[r2SCAN+rVV10] hydroxylated (101) face of α-cristobalite SiO₂ with 4.9 OH nm⁻² present as single silanols, band of the Mo-O stretch of O bonded to Mo (mixed with the Si-O stretch of O bonded to Mo and Si; the higher in wavenumber of 2 such; one mode per cell) at the reacting site after the step O-MoOCl3* + H → O-MoOCl2* + HCl (earlier: MoOCl4 binds at O-H and loses Cl as HCl), lateral cell size 1.6 nm² (remark: the product may have lower forms): mean bond distance of the stretching bonds = 1.658 Å, Cartesian spring constant between the bonded atoms along the internuclear axis = 53.3 eV/Å², weight of the assigned motion in the band = 55 %